First-principles data

## Mn3Ir (#194), +2.4% equibiaxial strain in (10-10)
WC results
mean density of states in a window of roughly ±0.2 eV centred on EF: 1.152 states/eV per atom

## ZrTa3Si4 (#25)
GGA-PBEsol results
remark: doubtful
mean density of states in a window of roughly ±0.2 eV centred on EF: 0.441 states/eV per atom

## Fe3Pt2Ni3 (#99)
GGA-PBEsol results
mean density of states in a window of roughly ±0.2 eV centred on EF: 0.886 states/eV per atom
spin polarization around the Fermi energy: -43.90 %
maximum local spin moment: 2.844 μ_B

## ScPtZn (Cmcm)
AM05 results
mean density of states in a window of roughly ±0.2 eV centred on EF: 0.496 states/eV per atom

## Ag5CdPb2 (#25), in the Ag5CdSn2 lattice
r²SCAN results
mean density of states in a window of roughly ±0.2 eV centred on EF: 0.255 states/eV per atom

## Mg2WB6 (P6/mmm)
GGA-PBE results
mean density of states in a window of roughly ±0.2 eV centred on EF: 0.247 states/eV per atom

## GePbCSn (#25)
r2SCAN+rVV10 results
mean density of states in a window of roughly ±0.2 eV centred on EF: 0.318 states/eV per atom
mean Fermi velocity ⟨vF⟩: 6.675 10⁵ m/s

## BiTiO3 (Pm-3m), at 2 GPa
r²SCAN results
mean density of states in a window of roughly ±0.2 eV centred on EF: 0.466 states/eV per atom

## SrPbSn2Se6 (#123), in the BaPbSn2Se6 lattice
r²SCAN results
mean density of states in a window of roughly ±0.2 eV centred on EF: 0.399 states/eV per atom

## Au3Cu3Sn2 (#38), +3% [100] uniaxial strain
GGA-PBEsol results
mean density of states in a window of roughly ±0.2 eV centred on EF: 0.275 states/eV per atom
uniaxial stress σ (positive in tension): 1.175 GPa

## PdAu (R-3m), -0.5% biaxial strain in the (0001) plane
GGA-PBEsol results
mean density of states in a window of roughly ±0.2 eV centred on EF: 0.639 states/eV per atom
mean Fermi velocity ⟨vF⟩: 5.273 10⁵ m/s
ΔE vs. the undeformed cell: 0.681 meV/atom
average in-plane stress (σxx + σyy)/2 (tensile > 0): -1.438 GPa

## CsCl-type cobalt monosilicide
LDA results
mean density of states in a window of roughly ±0.2 eV centred on EF: 0.993 states/eV per atom
mean Fermi velocity ⟨vF⟩: 2.669 10⁵ m/s
spin polarization around the Fermi energy: -33.97 %
maximum local spin moment: 0.258 μ_B